At the DFT (r2SCAN) level, triclinic CuBaP2O7 (P-1) shows an elastic constant (C24) of 4.1 GPa, an elastic constant (C25) of 7.0 GPa, an elastic constant (C26) of -2.1 GPa, an elastic constant (C34) of -4.5 GPa, an elastic constant (C35) of -2.0 GPa and an elastic constant (C36) of 3.4 GPa.